r²SCAN predicts that Ti5MoCo4 in P4/mmm (+0.75% biaxial strain in the (110) plane) has a min. optical phonon freq. at Γ (imag. as negative) of 60.09 cm⁻¹.
GGA-PBEsol gives Li2ThGeSe4 in P2/m (on the lattice of Li2ThSnSe4) a min. optical phonon freq. at Γ (imag. as negative) of -62.87 cm⁻¹, an average high-frequency dielectric constant of 9.146 and a long-wavelength refractive index n∞ averaged over polarisation directions of 3.024.
r²SCAN predicts that RbN3 in I4/mcm (on the lattice of KN3) has a min. optical phonon freq. at Γ (imag. as negative) of 60.24 cm⁻¹, an average high-frequency dielectric constant of 2.663, a long-wavelength refractive index n∞ averaged over polarisation directions of 1.632 and a double refraction (ne − no) of -0.216.
SevenNet-0 (machine-learned potential) predicts that Fe7Mn in Im-3m has a min. optical phonon freq. at Γ (imag. as negative) of 45.95 cm⁻¹.
rev-vdW-DF2 predicts that GaBNAs in P-6m2 has a min. optical phonon freq. at Γ (imag. as negative) of 29.72 cm⁻¹.
LDA predicts that MgAlNS in P4/mmm has a min. optical phonon freq. at Γ (imag. as negative) of -280.1 cm⁻¹.
GGA-PBEsol predicts that Ba2MgInZn2Ga4 in C222 (-1% biaxial strain in the (001) plane) has a min. optical phonon freq. at Γ (imag. as negative) of 53.45 cm⁻¹.
r²SCAN predicts that TiSiC2 in P3m1 (at 9 GPa) has a min. optical phonon freq. at Γ (imag. as negative) of 212.6 cm⁻¹, a κl,avg (300 K) of 105.4 W/mK, a lattice thermal conductivity perpendicular to the c axis at 300 K of 123.9 W/mK, a lattice thermal conductivity parallel to c (300 K) of 68.31 W/mK and a directionally averaged lattice thermal conductivity at 300 K without isotope scattering of 113.5 W/mK.